{"formula": "Sr2ZnO3", "sg": "Immm, No. 71", "xc": "MACE-MPA-0 (machine-learned potential)", "volume [Å³ per atom]": 15.3}
{"formula": "InAlO3", "sg": "R3c", "case": "(11-20) surface, 7.7 Å film", "xc": "HISS", "electron affinity [eV]": 3.80}
{"formula": "ZrTi4Ir(100) slab", "sg": "C2/m, No. 12", "case": "film thickness 4.0 Å", "xc": "r2SCAN", "work function [eV]": 3.76}
{"formula": "V3Te2", "sg": "I4/mmm, No. 139", "case": "ultrathin sheet, thickness of 2 layers", "xc": "HSE06+D3(BJ)", "work function [eV]": 4.08}
{"formula": "A15 Mo3Sn", "case": "W incorporated on the Sn sublattice, 1 out of 8", "xc": "optB86b-vdW", "remark": "doubtful: it includes the strain energy of another functional's geometry", "substitution energy [eV]": 0.54}
{"formula": "H2HgNCl", "sg": "Pmma, No. 51", "case": "neutral H self-interstitial, 40-atom supercell, elemental reference states", "xc": "HSE06+D3(BJ)", "remark": "doubtful: it includes the strain energy of another functional's geometry", "formation energy [eV]": 0.62}
{"formula": "Ta6Co7", "sg": "R-3m", "case": "Zn substituting for Co (6-fold site), 1 in 28", "xc": "HSE06", "density of states within about 0.4 eV of the Fermi level [states/eV per atom]": 0.527}
{"formula": "AuCuInSn3", "sg": "P3m1, No. 156", "case": "neutral missing Au atom (next to 1 Au, 1 In and 6 Sn), 36 atoms per supercell", "xc": "vdW-DF-C09", "density of states within about 0.4 eV of the Fermi level [states/eV per atom]": 0.412}
{"formula": "wurtzite gallium monoarsenide", "case": "Sb incorporated on the As sublattice, 1 out of 24", "xc": "r2SCAN", "substitution energy [eV]": 0.68}
{"formula": "LaRhGeO", "sg": "P4/nmm", "xc": "PBEsol", "formation energy [eV per atom]": -1.97}
{"formula": "Co2N (dicobalt nitride)", "sg": "Pnnm, No. 58", "case": "(100) slab, film thickness 8.4 Å", "xc": "TASK", "remark": "doubtful: the average over energy may be far from the value at the Fermi level itself, and can even change the other way", "density of states within about 0.2 eV of the Fermi level [states/eV per atom]": 0.908}
{"formula": "WPt12Cu3", "sg": "P4/mmm, No. 123", "case": "Ni incorporated on the Pt sublattice (site 5 of 5), 8.33% Ni doping", "xc": "TM", "density of states within about 0.4 eV of the Fermi level [states/eV per atom]": 0.860, "spin polarisation near the Fermi level [%]": -6.39, "net spin moment of the cell [μB]": 1.227, "largest spin moment on one atom [μB]": 0.706}
{"formula": "Al5P2Sb3", "sg": "I-4m2", "xc": "r2SCAN+rVV10+SOC", "electron effective mass [electron masses]": 0.24}
{"formula": "V2MoMn", "sg": "Fm-3m, No. 225", "case": "Zn incorporated on the Mn sublattice, 1 out of 8", "xc": "PBEsol", "density of states within about 0.4 eV of the Fermi level [states/eV per atom]": 0.703}
{"formula": "La3N2S(11-20) slab", "sg": "P-3m1, No. 164", "case": "film thickness 5.7 Å", "xc": "vdW-DF3-opt1", "density of states within about 0.2 eV of the Fermi level [states/eV per atom]": 0.553}
{"formula": "Mo3CoNi2Si3(100) slab", "sg": "Imm2, No. 44", "case": "film thickness 5.5 Å", "xc": "r2SCAN", "density of states within about 0.2 eV of the Fermi level [states/eV per atom]": 0.856}